Calculated properties

| Formula | Symmetry | System | Method | Result |
|---|---|---|---|---|
| C1 N1 Nb4 S2 (11-20) | P-3m1 | 5.0-Å-thick slab | DFT (PBE) | average nearest-neighbor distance 2.218 Å; separation of the film's two opposite outermost atomic planes 3.769 Å; shortest nearest-neighbor distance 2.039 Å |
| rhombohedral Sb2Se3 | R-3m | sheet, 2 layers | PBE+D3(BJ) | average nearest-neighbor distance 2.829 Å; thickness d from the bottommost to the topmost atom 16.28 Å; average interlayer spacing 9.409 Å |
| dimolybdenum carbide (010) | Pbcn | 12.0-Å-thick slab | DFT (PBEsol) | average nearest-neighbor distance 2.069 Å; separation of the film's two opposite outermost atomic planes 10.62 Å; shortest nearest-neighbor distance 2.015 Å |
| ordered Sc0.75Al0.25N (11-20) | R-3m | 6.2-Å-thick slab | DFT (PBEsol) | average nearest-neighbor distance 2.000 Å; separation of the film's two opposite outermost atomic planes 4.568 Å; shortest nearest-neighbor distance 1.905 Å |